DFT results

| compound | space group | case | functional | remark | surface energy γ [J m⁻²] | experiment |
|---|---|---|---|---|---|---|
| ordered Hf₀.₅ZrTi₀.₅N | Amm2, No. 38 | (010) face, t_film = 7.7 Å | PET-OMAD-S (machine-learned potential) | - | 2.17 | - |
| Ga₂Zr | Cmmm, No. 65 | (010) face, t_film = 6.5 Å | PBEsol | doubtful: it includes the strain energy of another functional's geometry | 1.38 | - |
| LiAg3 | P63/mmc | (10-10) surface, 9.8 Å film | PBEsol | - | 1.00 | - |
| CaLa₅ | C2/m, No. 12 | (010) face, t_film = 7.5 Å | PET-OMat-S (machine-learned potential) | - | 0.70 | - |
| IrLaSi₃ | I4mm, No. 107 | (100) face, t_film = 4.3 Å | PET-OMat-S (machine-learned potential) | - | 1.24 | - |
| AgCuSn | I4/mmm, No. 139 | (001) face, t_film = 12.8 Å | SevenNet-0 (machine-learned potential) | - | 0.32 | - |
| WC-type NbN | P-6m2 | (11-20) surface, 8.8 Å film | LDA | - | 3.40 | - |
| Na₂S | Fm3̄m, No. 225 | (110) face, t_film = 11.3 Å | PBE | doubtful: it includes the strain energy of another functional's geometry | 0.40 | - |
| Ru2GeSi | P21 | (001) surface, 9.5 Å film | PBEsol | - | 2.46 | - |
| Cu | - | (110) face, t_film = 3.8 Å | LDA (VWN) | doubtful: it includes the strain energy of another functional's geometry | 2.12 | Cu (Fm-3m): mean surface energy 1.75 J/m² (in ultra high vacuum or helium) |
| CrTiHfN3 | I4mm | (110) surface, 6.5 Å film | PBEsol | - | 1.37 | - |
| wurtzite GaN | P63mc | (10-10) surface, 5.5 Å film | LDA | doubtful: it includes the strain energy of another functional's geometry | 1.76 | - |
| Au₄IN | I4̄m2, No. 119 | (100) face, t_film = 3.6 Å | PBEsol | - | 0.61 | - |
| AgBiS₂ | R3̄m, No. 166 | (112̄0) face, t_film = 6.0 Å | PBE | doubtful: it includes the strain energy of another functional's geometry | 0.54 | - |
| MnMoO₄ | P2/c, No. 13 | (001) face, t_film = 7.1 Å | r2SCAN | not the ground state; doubtful: it includes the strain energy of another functional's geometry | 0.99 | - |
| Lu | P63/mmc | (0001) surface, 13.7 Å film | PBE | - | 1.16 | - |
| Al₂As₃Ga | Imm2, No. 44 | (100) face, t_film = 10.2 Å | LDA | doubtful: it includes the strain energy of another functional's geometry | 0.90 | - |
| CdMg₅O₆ | C2/m, No. 12 | (100) face, t_film = 13.9 Å | r2SCAN | doubtful: it includes the strain energy of another functional's geometry | 2.48 | - |
| AsCs₂PZr | Immm, No. 71 | (010) face, t_film = 10.7 Å | RPBE | doubtful: it includes the strain energy of another functional's geometry | 0.18 | - |
| AlN | - | (101̄0) face, t_film = 13.5 Å | rVV10 | doubtful: it includes the strain energy of another functional's geometry | 2.44 | - |
| AgIO₄ | I4̄2m, No. 121 | (100) face, t_film = 10.4 Å | PBEsol | - | 0.10 | - |
| AlAsGa₂Sb₂ | Imm2, No. 44 | (100) face, t_film = 8.6 Å | PET-OMat-S+D3(BJ) (machine-learned potential) | - | 0.73 | - |
| hcp K | - | (0001) face, t_film = 15.6 Å | PET-OMAD-S (machine-learned potential) | - | 0.06 | K (bcc, Im-3m): mean surface energy 0.149 J/m² |
| Ge₂HfSn | R3m, No. 160 | (112̄0) face, t_film = 8.7 Å | PBE | doubtful: the cells may differ in a second way, such as a distortion that only some of them made, so their differences needn't come from the stated change | -0.29 | - |